Computed values

When Fe replacing Si in β-SiC (3C polytype, charge 0, spin 2, about C3v symmetry, nucleus: Si with 4 C at 1.88 to 1.89 Å, 3.07 Å from the atom with the most spin, mean of 3 alike) is calculated with PBEsol on HSE06 geometries (remark: may be spin-contaminated; the isotropic part lacks core polarization), the isotropic hyperfine constant a(²⁹Si) is -4.97 MHz and the anisotropic part b of the silicon-29 hyperfine interaction (where A∥ = a + 2b) is -0.66 MHz.